tetragonal arsenic pentoxide by HSE → E_f -1.12 eV/atom; vs observed: As2O5 (P212121): formation enthalpy -921 kJ/mol (298 K)
monoclinic Cl6 In1 V2 (space group P2/m, #10), face: (0 0 1) by a learned potential, on slabs that it relaxed and DFT didn't → weighted surface energy ⟨γ⟩ from the Wulff construction (slabs optimised with an ML potential, not with DFT) 0.23 J m-2, Wulff area fraction of the main facet family from slabs relaxed with a machine-learning potential but not with DFT 42 %, equilibrium crystal shape (ECS) flatness (slabs relaxed by ML potential, not DFT) 2.84, elongation of the equilibrium crystal shape from slabs relaxed with a machine-learned potential rather than DFT 1.01, sphericity Ψ of the Wulff construction from slabs optimized with a machine-learned interatomic potential and not with DFT 0.78, relative area of the {001} form in the equilibrium morphology (slabs optimised with a machine-learning force field, not by DFT) 42 %
rhombohedral Pd2 Re5 (0001) (space group R-3m, #166) by r²SCAN → specific surface energy 1.49 J m-2
Ti2Au2C (space group R-3m) by r²SCAN → V/N 14.7 Å³/atom
ScZr2Ni2 (space group R-3), (2-1-16) surface, no spin by r²SCAN → specific surface energy 1.69 J m-2
Li3MgBeAl7Sb4Te8 (space group P1) by HSE → calculated band gap including spin-orbit coupling 1.88 eV
cubic B3 Ba5 N6 (space group Im-3m, #229) by r2SCAN+rVV10 → V/N 19.1 Å³/atom
tetragonal ordered CdGe0.5Si0.5As2 (space group I-4, #82) by r2SCAN+rVV10 → compression modulus 67 GPa
tetragonal C2 Ni1 Ra1 (space group P4/nmm, #129) by r2SCAN+rVV10 → V/N 22.0 Å³/atom
Sr2IrTaO6 (space group I4/m), Na on Sr's site by the study of a defect (r2SCAN, against HSE06's band edges) → defect formation energy E_f (EF at midgap, most favorable chemical potentials) -0.57 eV
cubic Hf2 N8 Nb3 Zr3 (space group Im-3m, #229) by r²SCAN (remark: the magnetic order is undecided) → net magnetization 0.00 μB per atom
rhombohedral Al2 Bi1 La1 O6 (space group R3, #146) by HSE → E_f -2.75 eV/atom
BiV2Te3I (space group P3m1), (0001) surface by r2SCAN+D4 → specific surface energy 0.10 J m-2
tetragonal N23 Ti21 (space group P4/mmm, #123) by r²SCAN → G 158 GPa, Young's modulus E 397 GPa
rhombohedral Ag24 B1 O32 Si7 (space group R3, #146) by r²SCAN → E_f -1.16 eV/atom
orthorhombic N3 Ta1 Zn2 (space group Cmc21, #36) by r2SCAN+rVV10 → calculated density 7.85 g/cm³, ΔE vs. competing phases -100 meV/atom, cohesive energy 5.07 eV/atom